Calculated properties

Crystal & Case & Theory & Remark & Result \\
\hline
gaseous Hf(SH)2 & name: bis(sulfanyl)hafnium & ωB97M-V without VV10//ωB97X-D3(BJ) & not checked against measurements & mean static electronic polarizability 15.8 Å³ \\
an isolated pair of neutral F and Lu atoms & lowest electronic state found, relative to the separate atoms & scalar-relativistic Hartree-Fock & not checked against measurements & interaction energy (0.2 Å apart) 10037.8 eV; interaction energy (0.25 Å apart) 6129.6 eV; interaction energy (0.3 Å apart) 3971.3 eV; interaction energy (0.35 Å apart) 2642.9 eV; interaction energy (0.4 Å apart) 1810.1 eV; interaction energy (0.45 Å apart) 1279.4 eV \\
rutile TiO2 with 1 Si for Ti in 8 formula units & (110) film clamped to the lattice of IrO2, space group Cm, the ideal rutile cell's axes a ≤ b & LDA & not checked against measurements; for one orientation of the dopants; undoped rutile TiO2 comes out much too soft; includes local shifts around the defects & mean polar displacement of Ti along a 0.022 Å; mean polar displacement of Ti along b 0.022 Å; mean polar displacement of Ti along c 0.221 Å \\
Si-doped polar orthorhombic Hf$_{0.5}$Zr$_{0.5}$O$_{2}$ (Pca2₁) with Si on 6.25% of cation sites & σ = 0, Hf$_{15}$Zr$_{15}$Si$_{2}$O$_{64}$ SQS (one configuration), monodomain, direction 1 = longest axis, direction 3 = +P defined from the fluorite structure & r2SCAN+rVV10 & not checked against measurements & elastic constant C11 300 GPa; elastic constant C22 374 GPa; elastic constant C33 380 GPa; elastic constant C23 127 GPa; elastic constant C13 89 GPa; elastic constant C12 117 GPa \\